First-principles data

YZn6Ga2 (P4/mmm, No. 123)
functional: r2SCAN+rVV10
volume: 16.1 Å³/atom

Hg2SiO4 (Fddd)
functional: an optimally tuned hybrid (PBE-based)
tuned share of exact exchange at short range: 26.9 %
spread of the Wannier function that it's tuned on: 0.91 Å²

TiTa3B4 (Pmm2)
functional: r2SCAN+rVV10
volume: 11.0 Å³/atom

Cs2AgPdCl5 (P4/mmm, No. 123)
functional: r2SCAN, averaged at 300 K
mean hole mass: 0.616 mₑ

Cs3P7 (P41)
functional: an independent-particle absorption spectrum (r2SCAN, shifted to HSE06's gap)
birefringence at 589 nm: 0.014
refractive index at 589 nm: 2.39
calculated height of the onset of absorption above the band gap: 0.06 eV

GeWO4 (Pmmn)
functional: HSE06
calculated least direct gap: 4.53 eV

Cu2ZrCl6 (Cm, No. 8)
functional: r2SCAN+rVV10
formation energy: -1.47 eV/atom

CaCu2Zn3 (P6/mmm, No. 191), wavelength: 555, thickness: 10
functional: PBEsol
yellowness b*: 29
chroma C*: 29
share of sunlight that a flat surface absorbs: 23 %
transmittance of daylight through a film 10 nm thick: 48 %
width of the hyperbolic range of photon energy: 0.00 eV
contrast of the reflectance between polarisations at 555 nm: 9 points

BiCdO2Cl (P2_1/m, No. 11)
functional: r2SCAN+D4
net magnetic moment: 0.00 μB/atom

L10 TiGa
functional: r2SCAN
phonon-limited resistivity at 300 K: 14.9 μΩ cm

barium samarium tantalate (C2/m, No. 12)
functional: HSE06
remark: 4f levels left out
calculated band gap: 5.06 eV

(H3O)Ge2HBr2 (P3m1, No. 156)
functional: r2SCAN+rVV10
net magnetic moment: 0.00 μB/atom

CrB-type scandium monosilicide (Cmcm, No. 63)
functional: r2SCAN+rVV10
share of sunlight that a flat surface absorbs: 50 %
plasmonic quality −ε1/ε2 at 633 nm: 0.00
reflectance at 633 nm: 42 %
contrast of the reflectance between polarisations at 633 nm: 7 points

Zn8I2O15 (P-31m, No. 162)
functional: r2SCAN
formation energy: -1.04 eV/atom

NiSc2RuTe2 (I-42d, No. 122)
functional: r2SCAN+rVV10
volume: 19.5 Å³/atom

CaSnS2 (Pm, No. 6)
functional: r2SCAN+rVV10
volume: 23.7 Å³/atom